Calculated properties

Task: estimate the DFT-r2SCAN result for rhombohedral AuNi in R-3m.
Answer: volume per atom 14.5 A^3/atom

Q: What does MACE-MPA-0 (machine-learned potential) give for cubic Zr3HfN in Pm-3m?
A: The volume per atom is 18.8 A^3/atom.

Task: estimate the DFT (LDA) result for trigonal ordered In0.25Ga0.75Te0.5S0.5 in P3m1 (under an applied pressure of 6 GPa).
Answer: volume per atom 22.6 A^3/atom

Q: What does MACE-MPA-0 (machine-learned potential) give for MgGa2HfO6 in R3 (+2.4% uniaxial strain along [11-20])?
A: The volume per atom is 10.9 A^3/atom.

Task: estimate the PET-OMat-S (machine-learned potential) result for tetragonal Au4La in I4/mmm.
Answer: volume per atom 22.1 A^3/atom

Q: What does HSE12 give for tetragonal AgBaGe3 in I4mm?
A: The volume per atom is 22.9 A^3/atom.

Q: What does PET-OMat-S (machine-learned potential) give for orthorhombic ordered Hg0.8Mg0.2Se0.8Te0.2 in Imm2?
A: The volume per atom is 31.3 A^3/atom.

Task: estimate the DFT-r2SCAN result for SrCu2Cd in R-3m.
Answer: volume per atom 22.7 A^3/atom

Q: What does GFN1-xTB (tight binding) give for In4P2AsSb in P3m1 (-2% biaxial strain in the (0001) plane)?
A: The volume per atom is 28.0 A^3/atom.

Q: What does r²SCAN+D3(BJ)-ATM give for TiTaSe in P4/nmm?
A: The volume per atom is 18.4 A^3/atom.

Q: What does DFT-HSE06 give for Al5InAs6 in P-31m (-2% uniaxial strain along [1-100])?
A: The volume per atom is 18.8 A^3/atom.

Q: What does DFT (LDA) give for cubic LuLiRb2F6 in Fm-3m?
A: The volume per atom is 14.1 A^3/atom.